Crystal  Space group  Case  Functional  ΔHf [eV atom⁻¹]
YbMn2Sb2  P-3m1  -  r²SCAN  -0.6
Hf3Co8In  P3m1  -  r²SCAN  -0.2
Cs2HgPdBr6  I4/mmm  -  r2SCAN+rVV10  -1.2
AgSbSe  Pnma  -  r²SCAN  -0.1
In(CH2N2)(CH3PO3N2)(CH5PO3N2)2(OH)·2H2O  P1  -  HSE06+D3  -0.8
pyrochlore Er2Sn2O7  -  -  r²SCAN  -2.9
V32C15F  C2  treated as non-magnetic  r²SCAN  -0.6
K2SnO3  Pnma  -  HSE  -1.6
TlBiS2  R-3m  -  HSEsol  -0.4
Pd5Al  Pnma  -  r²SCAN  -0.5
MgGa(HAsO4)(AsO4)·2H2O  P2_1  -  r2SCAN+rVV10  -1.6
K2SiSeS2  C2/m  -  r2SCAN+rVV10  -1.3
Th3Pd2Si4  C2/m  -  r²SCAN  -1.0
ScZr2In  I4/mmm  -  GGA-PBEsol  -0.3
UCo3Si2  C2/m  -  r2SCAN+rVV10  -0.5
Ca2(Se2O5)(SeO3)  P-1  -  r²SCAN  -1.8
Sn24Ge7VTe32  R3m  -  r2SCAN+rVV10  -0.2
ScPtAl5  P4/mmm  -  r²SCAN  -0.7
Y2CoMnO6  P2_1/c  -  r²SCAN  -2.9
PtSi64  R-3m  -  r²SCAN  0.0
NaPb7Sn8Te16  Cm  treated as non-magnetic  HSEsol  -0.4
CuMnTiS4  Imma  -  r²SCAN  -1.1
Sc5Ti3N8  R-3m  -  r²SCAN  -2.1
Ca23AgHf4O32  P2/m  -  r²SCAN  -3.2
Cd(HF2)2  Fddd  -  r2SCAN+rVV10  -2.1
CaMnGeO4  Pnma  -  HSE  -2.3
Gd4NiTe2  Pnma  -  r²SCAN  -1.0
Fe5Al3B2  P4/mbm  -  r²SCAN  -0.2
P2S7  P2_1/c  -  r2SCAN+rVV10  -0.2
Mn7Sb10O18Br8  P-1  -  r2SCAN+U+rVV10  -1.5
Nb2VC2  C2/m  -  r²SCAN  -0.6
Y3TaPt12  P4/mmm  -  r²SCAN  -1.0